Computed values

ZrPd2Co (P4/mmm) | DFT (PBEsol) | lowest q = 0 optical phonon frequency ν_opt (minus sign if imaginary) 133.3 cm^-1
tetragonal SrCa₄Ag₅ (P4/mmm), ε_biax = -1% in the (001) plane | r2SCAN meta-GGA | out-of-plane strain normal to (001) 0.707 %
trigonal CsGeO₆Br (P312), constrained to the CsGeO₆I lattice | r2SCAN meta-GGA (remark: doubtful: two programs disagree under PBEsol) | mean nearest-neighbour (NN) spacing 1.981 Å | avg. NN distance at the Br site (6 neighbors) 1.830 Å
triclinic C₆H₁₆Al₂Cl₄N₂ (P1̄), at 0.5 gigapascals | r2SCAN+D3(BJ) | lowest q = 0 optical phonon frequency ν_opt (minus sign if imaginary) 49.18 cm^-1
monoclinic AlGa₃Te₃Se (Cm), ε_biax = -0.5% in the (001) plane | PBE0 | calculated direct gap E_g,dir 2.247 eV
BaLaMnO4 (I4mm) | optB88-vdW | electronic DOS in a window of about ±0.2 eV centered on the Fermi energy 0.163 states/eV per atom | near-E_F spin polarization 76.22 % | largest atomic spin magnetic moment 3.595 μ_B
hexagonal HfFe₆Ge₄Si₂ (P6/mmm) | PET-OMat-S (machine-learned potential) | bulk modulus 138 GPa
tetragonal LaBi (P4/mmm) | PBEsol+D3 | volume per atom 30.0 Å^3/atom
orthorhombic TaPt₆Pb (Amm2), ε_biax = -1% in the (100) plane | HSE06 hybrid DFT | electronic DOS in a window of about ±0.4 eV centered on the Fermi energy 0.367 states/eV per atom
C10H15N3S8 (P1) | rVV10 (remark: doubtful) | electron effective mass 3.07 m_0
hexagonal RbKNaSb (P6̄m2) | DFT-LDA | electron effective mass 0.12 m_0
orthorhombic Ga₅Al₃NSb₇ (Pmm2) | PET-OMAD-S (machine-learned potential) | lowest q = 0 optical phonon frequency ν_opt (minus sign if imaginary) -164.9 cm^-1
Mg4Hg3S6Se (R3m) | HSE06 hybrid DFT | calculated direct gap E_g,dir 1.553 eV
ScNbMnFe (P42/mmc), +4.5% biaxial strain in the (001) plane, other dimensions held | PBEsol+DMFT | largest local d moment surviving at long times in the paramagnet 1.063 μ_B | largest instantaneous d-shell moment m_inst 2.170 μ_B | quasiparticle mass enhancement 1/Z 1.913
rhombohedral SnBi₂HfO₆ (R3) | WC (remark: doubtful: it includes the strain energy of another functional's geometry) | formation energy from the elements -1.84 eV/atom
trigonal Ba₃HfMn₂O₉ (P3̄m1), shear strain of +4.5% between the [0001] and [112̄0] directions | DD-r2SCANH | calculated direct gap E_g,dir 2.511 eV | largest atomic spin magnetic moment 2.889 μ_B